DFT (r2SCAN) predicts that Pb incorporated on the Sr sublattice in H₂O₂Sr (Pnma, No. 62) (sublattice concentration 1/8) has a cell length a of 9.913 Å, a unit-cell edge length b of 3.910 Å, a lattice parameter c of 6.047 Å, a doped-site bond distance d_avg, averaged over the 11 nearest neighbours of 2.693 Å and a change in cell volume per atom of 0.771 %.
DFT (r2SCAN) predicts that Bi substituting for Si in La4Si2Sb (I-42d) (1 in 8) has a cell length a of 9.540 Å, a lattice parameter c of 9.477 Å, a doped-site bond distance d_avg, averaged over the 8 nearest neighbours of 3.389 Å and a change in cell volume per atom of 1.407 %.
hybrid DFT (HSE06) gives Al incorporated on the Ga sublattice in Ga₂GeO₄ (Ama2, No. 40) (sublattice concentration 1/12) a cell length a of 8.300 Å, a unit-cell edge length b of 9.859 Å, a lattice parameter c of 5.082 Å, a doped-site bond distance d_avg, averaged over the 4 nearest neighbours of 1.768 Å and a change in cell volume per atom of -0.579 %.
DFT (PBEsol) predicts that a (010) film of NiCu2Al2 (about 7 Å thick ({001} on the underlying tetragonal axes)) has a cell length a of 5.839 Å, a unit-cell edge length b of 8.193 Å, a mean distance to the closest neighbouring atom of 2.465 Å and a thickness t measured between outermost atomic centres of 5.318 Å.
DFT (r2SCAN) predicts that Cs₂F₆Hg (Fm3̄m, No. 225) has a cell length a of 9.098 Å, a density of 5.119 g/cm^3, a mean distance to the closest neighbouring atom of 2.333 Å and a minimum nearest-neighbour distance of 2.078 Å.
DFT (r2SCAN) gives C₆Nb₅Ta (R32, No. 155) a cell length a of 6.405 Å and a lattice parameter c of 13.32 Å.
DFT (PBEsol) gives Ga incorporated on the Co sublattice (site 5 of 5) in Co₅Rh₂Ru₃ (P3m1, No. 156) (x_Ga = 20%) a cell length a of 2.647 Å, a lattice parameter c of 20.31 Å, a doped-site bond distance d_avg, averaged over the 12 nearest neighbours of 2.595 Å and a change in cell volume per atom of 2.385 %.
DFT (PBEsol) gives β-O₃Pu₂ a cell length a of 3.723 Å, a lattice parameter c of 5.834 Å, a density of 12.71 g/cm^3, a mean distance to the closest neighbouring atom of 2.318 Å and a minimum nearest-neighbour distance of 2.255 Å. In the lab, O3Pu2 (P-3m1) shows a = 3.841, c = 5.958 Å (β, hexagonal) and a density of 11.47 g/cm³ (β, hexagonal).